1. 5-atom cluster of titanium on an α-cristobalite SiO2(101) slab terminated with 4.9 single silanols nm⁻², lowest-energy structure found, unreacted with the surface: PBEsol (remark: the same calculation in r2SCAN+rVV10 missed its lab check; may include a change of the surface itself; rests on an intact structure that is metastable against reacting with the surface; a cluster reacted with the surface in this method; the flat form isn't level) cluster binding energy per atom vs. separated adatoms on the surface (positive = bound) 2.41 eV, energy required to detach a single atom from the cluster onto the bare surface as an isolated adatom 3.50 eV, formation energy per metal atom (reference: bulk metal) 2.07 eV, per-atom atomisation energy of the adsorbed cluster into gas-phase atoms, leaving the clean slab 3.76 eV, energy required to break up into separate 3- and 2-atom clusters on the surface 2.85 eV
2. a 4-atom Ti cluster on bare GaN(10-10), lowest form found, unreacted with the surface: r²SCAN+rVV10 (remark: this method missed its lab check; a much lower form may have been missed; rests on an intact structure that is metastable against reacting with the surface; the flat form isn't level) cluster binding energy per atom vs. separated adatoms on the surface (positive = bound) 0.00 eV, energy required to detach a single atom from the cluster onto the bare surface as an isolated adatom -0.30 eV, formation energy per metal atom (reference: bulk metal) 0.49 eV, per-atom atomisation energy of the adsorbed cluster into gas-phase atoms, leaving the clean slab 4.39 eV, energy required to break up into separate 2- and 2-atom clusters on the surface -0.67 eV